First-principles data

[MACE-MPA-0 (machine-learned potential)] MgTiN2 in I41/amd (remark: without LO-TO splitting): highest-frequency Γ mode without LO–TO splitting = 529 1/cm
[SevenNet-l3i5 (machine-learned potential)] La6Zn4AlSn in I4/mmm (remark: without LO-TO splitting): highest-frequency Γ mode without LO–TO splitting = 180 1/cm
[PBEsol] InAl5P4As2 in P3m1 (remark: without LO-TO splitting): highest-frequency Γ mode without LO–TO splitting = 457 1/cm
[PET-OMat-S (machine-learned potential)] GaAl4N2P3 in I-4m2, under biaxial strain of -0.8% in the (001) plane (remark: without LO-TO splitting): highest-frequency Γ mode without LO–TO splitting = 584 1/cm
[r2SCAN] AgInTe2O8 in C2/m, +3% (001) biaxial strain, out-of-plane dimension fixed (remark: without LO-TO splitting): highest-frequency Γ mode without LO–TO splitting = 829 1/cm
[PBEsol] Nb5Ag in P4/mmm, same cell size and shape as Nb5Cu (remark: without LO-TO splitting): highest-frequency Γ mode without LO–TO splitting = 248 1/cm
[r2SCAN] SrHfO3 in Cmcm, under biaxial strain of -2% in the (001) plane (remark: without LO-TO splitting): highest-frequency Γ mode without LO–TO splitting = 845 1/cm
[MACE-MPA-0 (machine-learned potential)] NiAg5 in Cmmm, +1.5% biaxial strain in the (001) plane, other dimensions held (remark: without LO-TO splitting): highest-frequency Γ mode without LO–TO splitting = 150 1/cm
[r2SCAN] MoS3 in Imma, under biaxial strain of -1% in the (001) plane (remark: without LO-TO splitting): highest-frequency Γ mode without LO–TO splitting = 461 1/cm
[r2SCAN] Ba2GaTaO6 in Fm-3m (remark: without LO-TO splitting): highest-frequency Γ mode without LO–TO splitting = 794 1/cm
[r2SCAN] ZnGeO3 in P-1, on the lattice of ZnTiO3 (remark: without LO-TO splitting): highest-frequency Γ mode without LO–TO splitting = 812 1/cm
[HSE06] TaGe2 in I4/mmm (remark: without LO-TO splitting): highest-frequency Γ mode without LO–TO splitting = 232 1/cm
[HSE12] ZrPd2Mg in Fm-3m (remark: without LO-TO splitting): highest-frequency Γ mode without LO–TO splitting = 262 1/cm
[PBEsol+D3(BJ)] CsRb2Na3Bi2 in R-3m (remark: without LO-TO splitting): highest-frequency Γ mode without LO–TO splitting = 259 1/cm
[r2SCAN] RuAl2 in I4/mmm, -2.25% strain applied along the [110] axis (remark: without LO-TO splitting): highest-frequency Γ mode without LO–TO splitting = 457 1/cm
[PBEsol] BaLa2ZnSe5 in I4/mcm, on the lattice of BaLa2ZnS5 (remark: without LO-TO splitting): highest-frequency Γ mode without LO–TO splitting = 296 1/cm
[r²SCAN+D3(BJ)] WTi2S2Se4 in Cm (remark: without LO-TO splitting): highest-frequency Γ mode without LO–TO splitting = 394 1/cm
[PBEsol] FrKF2 in R-3m, under biaxial strain of -1.2% in the (0001) plane (remark: without LO-TO splitting): highest-frequency Γ mode without LO–TO splitting = 244 1/cm
[SOGGA] rock-salt ScS in Fm-3m, -0.75% strain applied along the [001] axis (remark: without LO-TO splitting): highest-frequency Γ mode without LO–TO splitting = 350 1/cm
[PBEsol] ZrPd3Au2 in Cmmm, -2% biaxial strain in the (001) plane (remark: without LO-TO splitting): highest-frequency Γ mode without LO–TO splitting = 211 1/cm
[HSE06] KLi2AsS4 in I-42m (remark: without LO-TO splitting): highest-frequency Γ mode without LO–TO splitting = 425 1/cm
[PBEsol] rock-salt MgSe in Fm-3m, uniaxial strain ∥ [111]: -4.5%, transverse dimensions constant (remark: without LO-TO splitting): highest-frequency Γ mode without LO–TO splitting = 217 1/cm
[r2SCAN] ZrV2C2 in Immm (remark: without LO-TO splitting): highest-frequency Γ mode without LO–TO splitting = 679 1/cm
[HSE06] Ta3WCo2 in Fmm2, +1.5% (001) biaxial strain, out-of-plane dimension fixed (remark: without LO-TO splitting): highest-frequency Γ mode without LO–TO splitting = 339 1/cm